Ni at the (11-24)[1-100] symmetric tilt grain boundary in hcp Ru, one solute atom per 0.65 nm² by r2SCAN meta-GGA (remark: only its sign was checked against measurements; the host has moments that may be an artifact) => solute-induced change in the work of separation per solute atom in the Rice-Wang model, lowest-energy site on either fracture surface (negative = embrittling) -0.53 eV, ΔW_sep (solute at its lowest-energy fracture-surface site) -0.13 J m⁻²